Calculations on a (100)-oriented surface of Ni3Ta2S8 [Pbam, orthorhombic] (no spin) with DFT (r2SCAN) yield a surface formation energy of 0.24 J/m^2.
With r²SCAN+rVV10, we obtain for a (103)-oriented surface of In2Cu2La [P4/nmm, tetragonal] a surface formation energy of 1.25 J/m^2.
With DFT (r2SCAN), we obtain for a (110)-oriented surface of Al2NiTi3N [Fd-3m, cubic] (no spin) a surface formation energy of 2.42 J/m^2.
With DFT (r2SCAN), we obtain for a (111)-oriented surface of GaFeMn14 [Cmmm, orthorhombic] a surface formation energy of 1.55 J/m^2.
With DFT (r2SCAN), we obtain for a (101)-oriented surface of FeMo5V6 [Immm, orthorhombic] a surface formation energy of 3.12 J/m^2.
Calculations on the (101) surface of Ag4TeS5 [I4/m] with r²SCAN+rVV10 yield a surface formation energy of 0.60 J/m^2.
Calculations on a (001)-oriented surface of MoBa3O6 [P21/c, monoclinic] with r²SCAN+U yield a surface formation energy of 0.62 J/m^2.
Calculations on a (111)-oriented surface of HgCu2GeSe3S [Cm, monoclinic] with DFT (r2SCAN) yield a surface formation energy of 0.40 J/m^2.
Calculations on a (010)-oriented surface of Cu2SiTe2Se [Cmc21, orthorhombic] with r²SCAN+rVV10 yield a surface formation energy of 0.41 J/m^2.
With r²SCAN+rVV10, we obtain for a (10-10)-oriented surface of Bi2Au6Ca [P3m1, trigonal] a surface formation energy of 1.02 J/m^2.
Calculations on a (100)-oriented surface of GaLiS2 [Pna21, orthorhombic] with DFT (r2SCAN) yield a surface formation energy of 0.56 J/m^2.
With r²SCAN+U, we obtain for a (110)-oriented surface of CrPdSbO6 [P42nm, tetragonal] a surface formation energy of 1.14 J/m^2.
With DFT (r2SCAN), we obtain for a (101)-oriented surface of In2SbP [I-42d, tetragonal] a surface formation energy of 0.68 J/m^2.
Calculations on a (110)-oriented surface of Al2NiMn [P4/mmm, tetragonal] with DFT (r2SCAN) yield a surface formation energy of 1.76 J/m^2.
With DFT (r2SCAN), we obtain for a (011)-oriented surface of TaHfC [Pnma, orthorhombic] a surface formation energy of 2.59 J/m^2.
Calculations on the (20-1) surface of CaGe(PO4)2 [C2/c] with DFT (r2SCAN) yield a surface formation energy of 0.90 J/m^2.